DFT results

## InAlPSb (P2221)
LDA results
directionally averaged hole effective mass (harmonic mean): 0.126 m0
G_VRH: 31.36 GPa
aggregate Young's modulus Y (VRH): 80.84 GPa
ν (Hill average): 0.289
hardness (Vickers, empirical estimate): 4.735 GPa

## tetragonal Au2Ba4O8Sr (No. 139)
r2SCAN+D4 results
directionally averaged hole effective mass (harmonic mean): 1.947 m0